DFT results

Within HISS, a Sr$_{2}$Ir$_{2}$Sn(010) slab (C2/c, no. 15) (9.1 Å thick layer) (remark: doubtful: it includes the strain energy of another functional's geometry) is found to have a surface energy γ of 1.09 J/m2. Within LAK, Cd2Zn2SeTe3 (P-4m2) is found to have a calculated width of the largest electronic gap close to E$_{F}$ of 1.488 eV and a calculated energy gap between occupied and unoccupied states of 1.488 eV.